compound	space group	case	theory	remark	result
Au₂BaMn	P4/mmm, no. 123	-	RPBE	-	D(E) averaged from about 0.2 eV below to about 0.2 eV above EF 0.653 states/eV per atom; mean Fermi velocity ⟨vF⟩ 4.714 10⁵ m/s; spin polarisation of the electronic states near the Fermi level -42.94 %; maximum local spin moment 3.934 Bohr magnetons
LiAl3	I4/mmm	(100) surface, 10.1 Å film	PET-MAD-S 1.6 (machine-learned potential)	-	surface energy per unit area 0.99 J/m^2
GeSi₇	P4̄3m, no. 215	-	PBE	doubtful: it includes the strain energy of another functional's geometry	mixing energy relative to Si and Ge in the Fd3̄m structure 7.042 meV per atom
Ga4AlAs2Sb3	P1	-	PBE+D3	doubtful: the gap is so narrow that the bands may be crossed or inverted	calculated VBM–CBM gap 0.04 eV